Compound  Space group  Case  Functional  Remark  Result
β-trisilicon tetranitride  P63/m, hexagonal  Mg_Si–O_i center, charge -1, spin 1/2, about Cs symmetry, nucleus: Mg with 4 N at 1.91 to 2.22 Å and 1 O at 2.25 Å, part of the defect, 2.25 Å from the atom with the most spin  DD-PBE0 on HSE06 geometries  -  magnesium-25 quadrupole coupling constant eQV_zz/h 26.7 MHz; N↑ − N↓ in the atom's Voronoi cell 0.008 electrons
wurtzite GaN  P63mc  As on N's site next to Mg on Ga's site, charge 0, spin 1/2, about C3v symmetry, nucleus: Mg with 4 N at 1.99 to 2.46 Å and 1 As at 2.52 Å, part of the defect, 2.52 Å from the atom with the most spin  r²SCAN on HSE06 geometries  -  magnesium-25 quadrupole coupling constant eQV_zz/h 21.2 MHz; N↑ − N↓ in the atom's Voronoi cell 0.051 electrons
rock-salt magnesium monoxide  -  point defect Co_Mg, charge +2, spin 1/2, about D3d symmetry, nucleus: Mg with 6 O at 2.07 to 2.13 Å, 2.99 Å from the atom with the most spin, mean of 12 alike  hybrid DFT (HSE06)  the sign means little, as η is near 1  magnesium-25 quadrupole coupling constant eQV_zz/h 2.00 MHz; EFG asymmetry parameter η 0.99
zinc-blende carborundum  -  point defect Mg_Si, 3C polytype, charge 0, spin 1, about C3v symmetry, nucleus: Mg with 4 C at 2.04 to 2.14 Å, part of the defect, 2.13 Å from the atom with the most spin  r²SCAN on HSE06 geometries  -  magnesium-25 quadrupole coupling constant eQV_zz/h -16.1 MHz; N↑ − N↓ in the atom's Voronoi cell 0.095 electrons
θ-aluminum(III) oxide  C2/m, monoclinic  Mg_Al–V_O center, charge 0, spin 1/2, on the O site with 3 Al at a mean 1.83 Å and the Al site with 6 O at a mean 1.93 Å, about C1 symmetry, nucleus: Mg with 5 O at 1.95 to 2.10 Å, part of the defect, 3.33 Å from the atom with the most spin  r²SCAN on HSE06 geometries  this charge is never the stable one  magnesium-25 quadrupole coupling constant eQV_zz/h 13.2 MHz; N↑ − N↓ in the atom's Voronoi cell 0.106 electrons